formula  space group  system  theory  remark  result
an O vacancy with added H near the interface of amorphous HfO2 on amorphous Al2O3  -  0.9 Å into the amorphous Al2O3 from interface 1  HISS  one site in one model; a lower structure may be missing; not checked against measurements  dissociation energy for release of a free H atom, EF at midgap of a-HfO2 2.56 eV
Ge_3≡Ge• with added OH near the interface of GeO2 on Ge(001)  -  depth in Ge = 0.8 Å, relative to interface 1  HISS  one site in one model; the site was built around H, so may be tight; a lower structure may be missing; not checked against measurements  OH binding energy (positive = bound) vs. the free radical, charge state 0 before and after 3.54 eV; ΔEb (positive if bound) relative to a free OH radical for EF = E_VBM(Ge) 3.54 eV; binding energy (positive if bound) relative to a free OH radical, Fermi level at mid-gap of Ge 3.39 eV; E_bind (gas-phase OH radical reference, >0 = bound), EF = E_CBM of Ge 2.93 eV
sapphire (Al2O3)  -  Mo interstitial, charge +2, spin 1, about S6 symmetry, nucleus: Al with 6 O at 1.82 to 2.00 Å, 3.71 Å from the atom with the most spin, mean of 6 alike  DD-PBE0 on HSE06 geometries  the isotropic part lacks core polarization  isotropic ²⁷Al HFCC 3.21 MHz; ²⁷Al anisotropic hyperfine constant b (A∥ = a + 2b) 0.56 MHz
amorphous In-Ga oxide (In:Ga = 1:2)  -  O atom (bonded to 3 In; 2.93 Å from the defect) at interstitial H (charge +1; as a hydroxyl; nearest metals Ga at 2.3 Å, In at 2.4 Å, In at 2.6 Å, Ga at 2.7 Å and In at 2.9 Å)  LAK on r2SCAN geometries  such values missed their lab check; a learned potential made the glass  electric quadrupole coupling constant C_Q of the O-17 nucleus 2.80 MHz
pristine hexagonal La2O3(0001)  -  Si atom (in SiH3; bonded to 3 H, and to 2 La of the surface) of reacted Si2H6 (split into SiH3 (on O) and SiH3 (on La)), surface coverage 0.83 nm⁻²  r2SCAN ΔSCF on r2SCAN+rVV10 geometries  not checked against measurements; other products may be lower; a little less sure, as it converged slowly  Si 2p3/2 binding energy minus that of Si bonded to 3 H and Si in gaseous Si2H6 -2.86 eV; ΔBE_final-state(Si 2p3/2) vs. Si bonded to 3 H and Si in Si2H6(g) -1.63 eV
GaN  -  substitutional Si impurity at the Ga site next to a substitutional Ca impurity at the Ga site, most stable configuration of each charge state  r2SCAN  not checked against measurements  lowest principal value of the force dipole tensor at defect charge q = 0 (positive when it dilates the crystal) 2.8 eV; intermediate eigenvalue of the elastic dipole tensor in charge state 0 (positive for lattice expansion) 6.4 eV; largest principal value of the elastic dipole tensor in charge state 0 (positive for lattice expansion) 10.5 eV
one adsorbed Al atom on a (111)-oriented Au substrate compressed by 3% along both in-plane directions  -  -  r2SCAN+rVV10  -  nearest Au neighbor distance at the minimum-energy binding site 2.50 angstrom; adatom height at the lowest-energy site, relative to the outermost atom of the clean surface 1.89 angstrom; Bader charge in the ground-state adsorption site 1.24 e; magnitude of the adatom's Hirshfeld magnetic moment (spin only) at the lowest-energy site 0.00 μ_B; E_hcp − E_fcc 0.051 eV
reconstruction of clean monoclinic HfO2(001) in which 2 F were then put in place of O at 11.4 per nm²  -  recoil ejection of HfF4 from the surface, Hf at z_top − 1.22 Å (z_top = highest atom), HfF4 kicked as one unit along the outward normal with its shared ligands, bonded to the surface via 2 Hf-O, 1 Hf-F and 4 F-Hf, A = 1.06 nm², T = 0 K  r2SCAN  -  mean length of its Hf-O bonds to the surface before the kick 2.03 angstrom; pre-recoil Hf–F bond distance between the kicked species and the surface 2.15 angstrom; mean length of its F-Hf bonds to the surface before the kick 2.13 angstrom; pre-kick mean Hf-F bond length in the group 2.07 angstrom; summed Bader atomic charges of the moiety before the momentum kick -0.21 e; Bader partial charge on the recoil hafnium atom before it is kicked 2.73 e
substitutional tantalum on an hafnium site in a-Hf41Si11N48  -  mean of the per-site values  r2SCAN  not checked against measurements; a learned potential made the glass; sites were chosen for an easy hop of the host's atom  Eb(solute–V_Hf), neighbouring pair, positive for attraction -0.16 eV
non-crystalline WO3  -  reaction W-O + H2S → W-SH + H-O of one molecule with one W-O bond, for one representative 2.02 Å W–O bond, attacked W coordinated by 5 O, leaving O by 2 W, W–O–W angle 170°  r2SCAN+rVV10  a learned potential made the glass; other bonds change too; its cells are open ones, with large voids  zero-point energy correction to the pre-reaction complex energy (relative to the free gas and the empty glass) 0.08 eV
amorphous oxide with a metal composition of In:Ga:Zn = 3:2:1  -  O atom (bonded to 1 In, 1 Ga and 2 Zn; 3.01 Å from the defect) at interstitial H (charge -1; as a hydroxyl; nearest metals Ga at 2.4 Å, Ga at 2.5 Å, In at 2.6 Å, In at 2.9 Å and Ga at 3.3 Å)  r2SCAN  not checked against measurements; a learned potential made the glass; metals trap two of the electrons, and in HSE06 such forms are almost never as stable as charge +1; without the cell's charged background, about 0.2 eV higher per unit of positive charge; with the core hole its sign may differ  O 1s XPS binding energy shift (initial-state approximation) referenced to the mean of all O sites in the defect-free film 0.00 eV; initial-state O 1s core-level shift (CLS) from the same atom's binding energy in the pristine structure 0.68 eV
amorphous In-Ga-Zn oxide (In:Ga:Zn = 1:4:1)  -  O atom (bonded to 1 Ga and 2 Zn; 3.04 Å from the defect) at an O vacancy (charge 0; the missing O was bonded to 1 In and 2 Ga; nearest metals In at 1.2 Å, Ga at 1.6 Å, Ga at 3.2 Å, Ga at 3.3 Å and Ga at 3.4 Å)  r2SCAN  not checked against measurements; a learned potential made the glass; includes a lasting rearrangement of the glass; with the core hole its sign may differ  O 1s XPS binding energy shift (initial-state approximation) referenced to the mean of all O sites in the defect-free film -0.56 eV; initial-state O 1s core-level shift (CLS) from the same atom's binding energy in the pristine structure 0.11 eV
amorphous oxide with a metal composition of In:Ga:Zn = 5:1:6  -  Zn atom (bonded to 4 O; 2.85 Å from the defect) at an O vacancy holding one H (charge +1; as H on metal; the missing O was bonded to 2 In and 2 Zn; nearest metals In at 1.8 Å, In at 2.1 Å, Zn at 2.4 Å, Zn at 2.7 Å and Zn at 2.9 Å)  LAK on r2SCAN geometries  such values missed their lab check; a learned potential made the glass; includes a lasting rearrangement of the glass; the sign means little, as η is near 1  ⁶⁷Zn quadrupolar coupling constant C_Q 13.6 MHz
one Ir atom filling a single Ni vacancy 1.4 Å beneath the Al-terminated (100) facet of NiAl  -  -  rev-vdW-DF2  this method missed its lab check on pure metals; the clean slab may be magnetic  energy to replace one nickel atom with iridium, using solid iridium and ferromagnetic solid nickel as reservoirs -0.54 eV
α-cristobalite SiO2(101) with 4.9 single silanols per nm²  -  band of the bend of OH bonded to Si (mixed with the Si-O stretch of O bonded to Hf and Si; the higher in wavenumber of 2 such; one mode per cell) at the reacting site before the step O-Hf(C5H5)(OH)2* + H2O → O-Hf(OH)3* + CpH (earlier: HfCp(NMe2)3 binds at O-H and loses NMe2 as HNMe2, then H2O replaces the grafted group's NMe2 with OH, releasing HNMe2 (twice)), 1.6 nm² cell  r2SCAN+rVV10  -  fraction of the band's vibrational character from the assigned motion 55 %
GaN (P63mc) with P on 6.25% of the N sites (2.7×10²¹ cm⁻³)  -  periodic array of neutral dopants, at the undoped r2SCAN lattice, no spin-orbit coupling  TASK on r2SCAN geometries  not checked against measurements  free-carrier-to-dopant ratio n_free/N_dop (carriers in host bands) 0.00
monoclinic ZrO2  -  substitutional Si impurity at the Zr site next to a substitutional Ge impurity at the Zr site, most stable configuration of each charge state  DD-r2SCAN  not checked against measurements  relaxation volume in charge state +1 with the Fermi level at the valence band maximum -2.5 Å³; relaxation volume for q = +1, EF at the CBM -2.2 Å³
bimolecular gas-phase exchange Al(C2H5)3 + SiCl(CH3)3 → Al(C2H5)2Cl + Si(CH2CH3)(CH3)3  -  -  transition-state theory with Eckart tunneling on PBE0-D3(BJ)//ωB97X-D3(BJ)  not checked against measurements  decadic logarithm of the reaction rate constant in cm³ per molecule per second at 100 °C in the high-pressure limit -27.3; decadic logarithm of the reaction rate constant in cm³ per molecule per second at 200 °C in the high-pressure limit -25.0; decadic logarithm of the reaction rate constant in cm³ per molecule per second at 300 °C in the high-pressure limit -23.4; decadic logarithm of the reaction rate constant in cm³ per molecule per second at 400 °C in the high-pressure limit -22.2
4H-SiC  -  Ru interstitial, 4H polytype, charge -1, spin 1/2, about C1 symmetry, nucleus: C with 4 Si at 1.85 to 1.89 Å, 4.7 Å from the atom with the most spin  PBEsol on HSE06 geometries  -  isotropic ¹³C hyperfine coupling constant 23.2 MHz; anisotropic ¹³C HFC A_aniso (A∥ = A_iso + 2A_aniso) 2.26 MHz; ∫(ρ↑ − ρ↓) dV over the atom's Voronoi cell 0.024 electrons
luzonite Ga3AlAs4  P-43m  Se on As's site, an ordered alloy, in the growth that favours it most, with chemical potentials relative to the elements of -1.45 eV for Se and -0.9 eV for As  r2SCAN with HSE06 band edges  not checked against measurements  ΔEf(q = +1) with the Fermi energy at the VBM -0.43 eV; ΔEf(q = -1) with the Fermi energy at the VBM 3.44 eV; defect formation enthalpy with the Fermi energy at midgap 0.41 eV
antipolar Pbca-Hf0.5Zr0.5O2 with 12.5% of the host cations replaced by holmium and 3.12% of the oxygen sites left vacant to compensate  -  fully relaxed Hf14Zr14Ho4O62 supercell, one special quasi-random structure  HSE06 on r2SCAN+rVV10 geometries  not checked against measurements  total energy relative to the ferroelectric orthorhombic phase (Pca21) 1.0 meV per formula unit
hydroxylated bixbyite In2O3(111) surface with 3.4 bridging OH groups per nm²  -  N atom (in C4H13N2OSn; bonded to 2 C and Sn; accepting an H bond from O) of the adsorbed product of the step O-Sn(NMe2)3* + H2O → O-Sn(NMe2)2(OH)* + HNMe2 (earlier: Sn(NMe2)4 binds at O-H and loses NMe2 as HNMe2), surface coverage 0.56 nm⁻²  r2SCAN ΔSCF on r2SCAN+rVV10 geometries  not checked against measurements; the product may have lower forms  ΔBE(N 1s) relative to N bound to 2 C and Sn in TDMASn vapor -0.70 eV; ΔBE_initial(N 1s) vs. N bonded to 2 C and Sn in Sn(NMe2)4(g) 0.28 eV; ΔEFS, final-state part of the N 1s CLS referenced to N bound to 2 C and Sn in gaseous Sn(N(CH3)2)4 -0.98 eV
a-Ga-Zn-O (cation ratio Ga:Zn = 1:5)  -  O atom (bonded to 1 Ga and 3 Zn at 1.91 to 2.14 Å), undefected host, quenched structure no. 7  HSE06 on r2SCAN geometries  such values missed their lab check; a learned potential made the glass  electric quadrupole coupling constant C_Q of the O-17 nucleus -2.66 MHz
Al7BN8  Cm, No. 8  substitutional Au impurity at the Al site, alloy with ordered site occupancy, 4b crystallographic site with 4 adjacent nitrogen atoms, 1.90 Å away on average  DD-RSH-CAM  a further charge may be stable  q_max (stable charge states) 2 e; minimum stable charge state -2 e